| formula | space group | case | theory | remark | result | experiment |
|---|---|---|---|---|---|---|
| zinc-blende ZnSe | F-43m | (110) surface, 8.0 Å film | GGA-PBE | - | surface energy 0.3 J/m^2 | surface energy 0.6 J/m² ((110) face, fracture energy, fracture experiments) |
| Mo3WTe8 | - | sheet | GGA-PBEsol | - | density of states within about 0.4 eV of the Fermi energy 0.271 states/eV per atom; mixing enthalpy ΔH_mix with respect to MoTe2 and WTe2 in the same 2D structure -0.473 meV/atom | - |
| Mg2TiGeO6 | R3, rhombohedral | neutral Ti on the Ge site (Ti_Ge), 40-atom supercell, referenced to the pure elements | SevenNet-0+D3(BJ) (machine-learned potential) | - | E_f -4.2 eV | - |
| 1T-SnSSe | - | sheet, 3L | r²SCAN | doubtful | E_vac − E_VBM 6.0 eV | - |